| Crystal | Space group | System | Functional | Result | observed |
|---|---|---|---|---|---|
| Al1 Mg2 Nb1 O6 | R3 | - | r²SCAN | cell volume per atom 10.2 Å³ per atom | - |
| NdTiTe3 | P21/m | - | r2SCAN+rVV10 | cell volume per atom 29.1 Å³ per atom | - |
| Fe2GaCrO6 | R3 | - | r2SCAN+U | crystal density 5.51 g/cm3; E_compound − E_competing phases 19 meV atom⁻¹ | - |
| Se3 Sn1 | P1 | - | r2SCAN+rVV10 | crystal density 5.57 g/cm3; E_compound − E_competing phases 18 meV atom⁻¹; cohesive energy of the solid 3.21 eV atom⁻¹; density of states at the Fermi level 0.05 per eV per atom | - |
| MnAlZrO5 | P21/c | - | HSE06 | maximum local magnetic moment 3.25 μB; net magnetization 0.00 T; energy gain of the FM state over the most stable alternative spin configuration -35 meV per magnetic atom | - |
| Cl2 Mg1 S2 Ti1 | P-3m1 | - | rev-vdW-DF2 | ΔE_f -1.70 eV atom⁻¹ | - |
| BeB2 | Cmcm | - | r²SCAN | ΔE_f -0.11 eV atom⁻¹ | BeB2 (phase not stated): formation enthalpy -15.5 kcal/mol (298 K) |
| Al1 Fe1 Ga1 N4 Sc1 | I4/mmm | - | r²SCAN | cell volume per atom 9.8 Å³ per atom | - |
| Cr7 Ge1 | R-3m | - | r²SCAN | cell volume per atom 13.1 Å³ per atom | - |
| silicon(IV) oxide | R-3 | - | r2SCAN+rVV10 | crystal density 2.01 g/cm3; E_compound − E_competing phases 38 meV atom⁻¹; cohesive energy of the solid 6.52 eV atom⁻¹ | SiO2 (amorphous, fused quartz fiber): density 2.2 g/cm³; SiO2 (phase not stated): cohesive energy 6.4305 eV per atom (atomization enthalpy from thermochemical formation enthalpies) |
| Zn2MoTc2N6 | Cm | - | r²SCAN | crystal density 7.04 g/cm3; cohesive energy of the solid 4.76 eV atom⁻¹ | - |
| Nb3F2 | C2/m | no spin | r²SCAN | theoretical VBM–CBM gap 0.00 eV | - |
| (111) Al2 Fe1 Ge1 surface | P4_2/mnm | another cut | r²SCAN | surface energy σ 1.22 J/m2 | - |
| MnFe2Zn | P4/mmm | - | r²SCAN | crystal density 7.51 g/cm3; E_compound − E_competing phases 84 meV atom⁻¹; cohesive energy of the solid 3.48 eV atom⁻¹; density of states at the Fermi level 0.61 per eV per atom | - |
| Al1 In2 O4 | P-1 | - | r²SCAN | magnetic moment per atom 0.00 μB/atom | - |
| Ir2 Si3 | P6_3/mmc | - | r²SCAN | crystal density 10.24 g/cm3; E_compound − E_competing phases 111 meV atom⁻¹; cohesive energy of the solid 6.22 eV atom⁻¹; density of states at the Fermi level 0.29 per eV per atom | - |